Computed values

compound & space group & system & method & result \\
\hline
Zr6MoWN12 & Cm & [010] axis strained by +1.5%, remaining dimensions unchanged & r²SCAN & mean distance to the nearest neighbour 1.988 Å; shortest distance from Mo to its first shell of neighbours 1.834 Å; longest distance from Mo to its first shell of neighbours 1.885 Å \\
Ca2TeSe2 & I4/mmm & on the lattice of Ba2TeSe2 & HSE06 & mean distance to the nearest neighbour 2.897 Å; mean distance from the Ca site to its 5 nearest neighbours 3.178 Å \\
Mg2Co2Ga3 & C2/m & under biaxial strain of +2% in the (001) plane, other dimensions fixed & r²SCAN & mean distance to the nearest neighbour 2.470 Å; shortest distance from Ga to its first shell of neighbours 2.348 Å; longest distance from Ga to its first shell of neighbours 3.235 Å \\
Cd3GeS3Te & Amm2 & under biaxial strain of -4.5% in the (001) plane, other dimensions fixed & HSE06 & mean distance to the nearest neighbour 2.530 Å; shortest distance from Te to its first shell of neighbours 2.734 Å; longest distance from Te to its first shell of neighbours 2.764 Å \\
YNi2B2C & I4/mmm & shear strain of +4.5% between the [001] and [100] directions & r²SCAN & mean distance to the nearest neighbour 1.849 Å; shortest distance from Ni to its first shell of neighbours 2.060 Å; longest distance from Ni to its first shell of neighbours 2.095 Å \\
KZnCoH6 & P312 & constrained to the RbZnCoH6 lattice & PBEsol & mean distance to the nearest neighbour 1.689 Å; mean distance from the K site to its 6 nearest neighbours 2.592 Å \\
LaCuO3 & R-3c & under biaxial strain of +1% in the (0001) plane, other dimensions fixed & r²SCAN & mean distance to the nearest neighbour 2.067 Å; shortest distance from Cu to its first shell of neighbours 1.965 Å; longest distance from Cu to its first shell of neighbours 1.965 Å \\
InCrBF6 & P1 & spins 120° spiral & PBEsol & mean distance to the nearest neighbour 1.665 Å \\